Calculated properties

| Formula | Functional | Remark | Zero-frequency dielectric constant |
|---|---|---|---|
| amorphous Hf58Al29Zr13 oxide | r2SCAN | a learned potential made the glass | 16.8 |